## orthorhombic Tl3SbTeS2 (space group P212121, #19)
r²SCAN with spin-orbit coupling results
r2SCAN overall share of conduction-band-edge spins along a single axis: 100 %
valley splitting at the valence band maximum (r2SCAN): 0.000 meV